| Crystal | Symmetry | System | Theory | Remark | Result |
|---|---|---|---|---|---|
| freestanding (100)-oriented tetragonal HfO2 (P42/nmc) thin film with a thickness of 8 cation layers | - | hkl for a 3.6 × 3.6 × 5.2 Å cell, ε_biax = +1.5%, bare | r²SCAN+rVV10 | not checked against measurements | energy of the bulk counterpart under the same strain above the strain-free bulk P21/c phase 141.7 meV per cation |
| 4H-silicon carbide | P6_3mc | Al(Si) center, 4H polytype, charge 0, spin 1/2, on the hexagonal site of Si, about C1 symmetry, nucleus: Si with 4 C at 1.85 to 1.90 Å, 1.85 Å from the atom with the most spin, mean of 2 alike | PBEsol on HSE06 geometries | the cell is far too small for this state; sensitive to the k-mesh | atomic spin population (Voronoi partitioning) 0.002 electrons |
| gas-phase reaction VO(OiPr)3 → V(O)H(OiPr)2 + Me2CO | - | - | PBE0-D3(BJ) | not checked against measurements | ΔH_298K for the reaction 181.4 kJ/mol; reaction entropy change at 298 K, 1 bar 206 J/(mol K) |
| gaseous trifluoroacetic acid (CF3COOH) | - | F atom (bonded to C; one of 3 alike), isolated molecule | r²SCAN ΔSCF on r²SCAN+rVV10 geometries | - | vacuum-referenced F 1s core-level binding energy calibrated against one experimental peak 694.57 eV; E_B(F 1s) − E_B(F 1s, F bonded to H in HF gas) 0.26 eV; initial-state contribution to the F 1s core-level shift relative to F bonded to H in gas-phase HF 1.64 eV; core-hole screening part of the F 1s CLS relative to F bonded to H in an isolated HF molecule -1.38 eV |
| single Pt adatom on Pt(111) with 1/4 ML of adsorbed O | - | - | transition-state theory on PBEsol | not checked against measurements; the adatom is metastable, as it's lower once it enters or rearranges the surface; the added element's arrangement is assumed; the prefactor is assumed, and may be tenfold off | per-path rate constant for hopping in the lowest-barrier direction at 25 °C 4.4 s⁻¹; per-path rate constant for hopping in the lowest-barrier direction at 100 °C 1500 s⁻¹; per-path rate constant for hopping in the lowest-barrier direction at 250 °C 1.3e+06 s⁻¹; per-path rate constant for hopping in the lowest-barrier direction at 400 °C 5.8e+07 s⁻¹ |
| bare CoSi2(111), ending in a Si-Co-Si trilayer | - | O atom (bonded to C) of intact adsorbed CO, coverage 0.91 per nm² | r²SCAN ΔSCF on r²SCAN+rVV10 geometries | not checked against measurements | O 1s binding energy shift relative to O bonded to C in gas-phase CO (work function of the adsorbate-free surface added) -5.42 eV; initial-state O 1s chemical shift referenced to C-bonded O in the free CO molecule, after adding the surface's pre-adsorption work function -0.48 eV; O 1s final-state shift (screening part only) vs. C-bonded O in CO(g), after adding the adsorbate-free surface work function -4.94 eV |
| perovskite SrHfO3:Ta,N (1 Ta_Hf + 1 N_O per 8 f.u.) | - | 0 K clamped monodomain response, lowest-energy atomic arrangement found, zero-stress geometry in P1, axes a_pc ≤ b_pc ≤ c_pc | DFT (LDA) | the same calculation in r2SCAN+rVV10 missed its lab check; the cell is polar, so this may be a frozen ferroelectric's response | smallest eigenvalue of the static dielectric tensor 28.0; principal static dielectric constant ε_2 (ε_1 ≤ ε_2 ≤ ε_3) 31.1; maximum principal static relative permittivity 34.0 |
| CH2CHCH* → CHCHCH* + H* on Ni(111) | - | - | rev-vdW-DF2 | - | carbon-hydrogen distance in the activated complex (bond being broken) 1.70 Å; modulus of the imaginary harmonic frequency of the transition structure on a rigid slab 826 cm^-1; total net Bader charge of the adsorbed species in the TS geometry -0.64 e; ΔZPE‡ (forward) -0.13 eV |
| gaseous Si(OH)3(OEt) | - | name: ethoxytrihydroxysilane | binary-encounter-Bethe (BEB) theory on Hartree-Fock orbitals with an ωB97M-V threshold | not checked against measurements | maximum total electron-impact ionization cross section 13.9 Å²; peak position of the electron-impact ionization cross section 90 eV |
| polar orthorhombic (Pca21) Hf0.5Zr0.5O2 with La on 3.12% of the cation sites and Ta on 3.12% of the cation sites | - | stress-free, one quasi-random Hf15Zr15LaTaO64 cell, uniform polarization reversal with oxygen crossing the cation planes, through Pbcm | DFT (LDA) | the same calculation in r2SCAN+rVV10 missed its lab check; real films switch at far lower fields | intrinsic coercive field from the maximum slope of the switching path, forward 16.8 MV/cm; intrinsic E_c from the steepest slope of the path (backward) 17.8 MV/cm |
| gaseous SbO2⁺ | - | triplet, cation of: antimony dioxide | ωB97X-D3(BJ) | a ground state's spin is unsure | vibrational wavenumber in the harmonic approximation (mode 1 out of 3, lowest first) 212 cm^-1; vibrational wavenumber in the harmonic approximation (mode 2 out of 3, lowest first) 644 cm^-1; vibrational wavenumber in the harmonic approximation (mode 3 out of 3, lowest first) 702 cm^-1 |
| T2-phase Ta5GeB2 | - | at the r2SCAN equilibrium geometry | r²SCAN+SOC | - | specific Sharvin conductance, (001) plane 0.340 ×10¹⁵ S/m²; specific Sharvin conductance, (100) plane 0.382 ×10¹⁵ S/m²; specific Sharvin conductance, (110) plane 0.378 ×10¹⁵ S/m²; specific Sharvin conductance, (101) plane 0.372 ×10¹⁵ S/m²; specific Sharvin conductance, (111) plane 0.375 ×10¹⁵ S/m² |
| a free-standing (011) film of 8 cation layers cut from polar orthorhombic (Pca21) ZrO2 | - | polar axis c, with 3 H2O taken up on each face and 1 × (H⁺ taken off on the positive face and H⁺ added on the negative face) per 38 Å² cell | r²SCAN+rVV10 | not checked against measurements | E_surf (mean of both faces, relative to the crystal and free H2O at 0 K) -0.10 J/m²; energy measured from the monoclinic (P21/c) bulk and a reservoir of free H2O at 0 K 5.6 meV per cation; total energy of the corresponding bulk phase relative to the bulk m-phase (P21/c) 34.8 meV per cation |
| rhodium | Fm-3m | freestanding 1.76 nm thick membrane with (111) surface orientation, made, 8 atomic layers thick, top surface covered by an ordered hydrogen overlayer at 8 atoms nm⁻² | PBEsol on rescaled r²SCAN geometries | this method missed its lab check on elements' work functions | (Φ_top + Φ_bottom)/2 5.30 eV |
| B substituting for one Ru atom 2.3 Å beneath the stepped Ru(10-15) surface | - | - | RPBE on rescaled rev-vdW-DF2 geometries | the same calculation in rev-vdW-DF2 missed its lab check on pure metals | substitution energy of B for Ru (B referenced to gas-phase BH3 minus 3/2 H2, Ru to solid Ru) 0.28 eV; energy of segregation from the corresponding site 3.9 Å deep to this site (negative if favorable) -0.78 eV |
| GaAs | F-43m | interstitial Cu at the coherent twin boundary on (111), a rotation twin, charge +1, relative to its lowest site in the bulk on the polar fault's lower-energy side | r²SCAN (VASP) | not checked against measurements; uncertain by about 0.005 eV from the potential step across the fault | site energy ΔE with a coordination shell of 3 As and 3 Ga, 0.0 Å from the central plane of the planar defect 0.001 eV; site energy E_site for a position adjacent to 3 As and 3 Ga, offset 1.5 Å from the middle of the fault toward the cation-polar face -0.050 eV; defect site energy at a distance of 1.8 Å from the central plane of the fault in the anion-face direction (coordination: 3 As, 3 Ga) -0.017 eV; E_site (2.9 Å from the fault midplane toward the anion face, neighbors: 4 As) -0.019 eV; site energy E_site for a position adjacent to 3 As and 3 Ga, offset 3.3 Å from the middle of the fault toward the cation-polar face -0.010 eV; E_site (3.6 Å from the fault midplane toward the anion face, neighbors: 4 Ga) 0.213 eV |
| Ge(001)-(2×1):H (H-capped apart from the reacting sites, first atom dimer-bonded to one As) | - | reaction Cl* + H* → HCl(g) (recombinative desorption) at neighbouring atoms of two dimers in one row (Ge-Cl and Ge-H), As not H-terminated, 2.56 nm² slab cell | HSE06-D3(BJ)//r²SCAN+rVV10 | not checked against measurements | energy change of reaction, final state = separated products 2.28 eV |
| a 2-atom Ir cluster on α-cristobalite SiO2(101) with 4.9 Cl per nm² | - | - | r²SCAN+rVV10 | this method missed its lab check; reactions weren't searched for, so a lower one may exist | ΔE (surface-bond-breaking vs lowest-energy intact configuration) -2.67 eV |
| h-boron nitride | P6_3/mmc | Fe(i) center | hybrid DFT (HSE06) | - | d_min(Fe–N), q = +2 2.24 Å; d_min(Fe–B), q = 0 2.23 Å |
| isolated neutral P–Xe diatomic system | - | lowest electronic state found, relative to the separated-atom limit | scalar-relativistic PBE0 | not checked against measurements | interatomic potential at 2 Å 3.825 eV; interatomic potential at 2.2 Å 2.119 eV; interatomic potential at 2.4 Å 1.487 eV; interatomic potential at 2.6 Å 1.158 eV; interatomic potential at 2.8 Å 0.638 eV; interatomic potential at 3 Å 0.343 eV |
| O-site-doped InGaZnO4 (R3m, F/(F + O) = 1.56 at.%, N_F = 7.7×10²⁰ cm⁻³) | - | crystal with Ga and Zn in separate layers, periodic array of neutral dopants, site beside 1 Ga and 3 Zn, at the undoped r2SCAN lattice, site symmetry 3m, no spin-orbit coupling | TASK on r²SCAN geometries | not checked against measurements; another form is close in energy, and other methods may prefer it | Fermi level relative to the conduction band minimum in the rigid-band model of the undoped host with the same number of electrons 0.918 eV; DOS at the Fermi level in the rigid-band approximation (undoped host, same electron density) 1.5e+21 per eV per cm³ |
| CH3OH on the (321) surface of molybdenum | - | - | RPBE//rev-vdW-DF2 | the same calculation in rev-vdW-DF2 missed its lab check | adsorption energy E_ads (negative = bound) -0.45 eV; formation energy referenced to gas-phase CH4, H2O and H2 0.84 eV |
| the gas-phase dissociative ionization e⁻ + SI2 → SI + I⁺ + 2 e⁻ | - | - | r²SCAN-D4//ωB97X-D3(BJ) | not checked against measurements | minimum energy thermochemically required for the reaction at 0 K 11.92 eV |
| pristine monoclinic WO3(001) | - | etch step CH3F(g) → CH3 (on 1 O) + F (on 1 W) (CH3F breaking its C-F bond), 1.08 nm² supercell | r²SCAN+rVV10 | not checked against measurements | forward activation barrier starting from the adsorbed reactant 1.71 eV; E_TS − E_separated reactants 0.92 eV; reverse activation barrier, E_a,rev 1.78 eV |